TaPtSe2Te2 (P-3m1), neutral point defect Se_Pt, supercell size: 24 atoms, reference: pure elements | MACE-MPA-0 (machine-learned potential) (remark: doubtful: it includes the strain energy of another functional's geometry) | E_f 1.88 eV
ordered Hf0.5Ti0.5Cr2 (F-43m), neutral point defect Hf_Ti, supercell size: 24 atoms, reference: pure elements | HSE06 (remark: doubtful: it includes the strain energy of another functional's geometry) | E_f 0.15 eV
LaZnAl (C2/m), neutral point defect Zn_Al, supercell size: 24 atoms, reference: pure elements | r2SCAN | E_f 0.18 eV
Ni2InTe (Pbcm), neutral point defect V_Te, supercell size: 32 atoms, reference: pure elements | r2SCAN | E_f 2.39 eV
AuSbS2 (P-1), neutral point defect V_S (2-fold site), supercell size: 32 atoms, reference: pure elements | r2SCAN (remark: doubtful: it includes the strain energy of another functional's geometry) | E_f 1.08 eV
Pd2AuIn (P4/mmm), neutral point defect H_i, supercell size: 32 atoms, reference: pure elements | HSE06 (remark: doubtful: it includes the strain energy of another functional's geometry) | E_f 0.22 eV
ordered Hf0.375Zr0.5Ti0.125N (Cm), neutral point defect Hf_Zr (site 1 of 4), supercell size: 48 atoms, reference: pure elements | PBEsol | E_f 0.08 eV
ordered Cd0.5Hg0.5S0.25Te0.75 (Pmm2), neutral point defect V_Hg (next to 4 Te), supercell size: 32 atoms, reference: pure elements | LDA (remark: doubtful: it includes the strain energy of another functional's geometry) | E_f 1.80 eV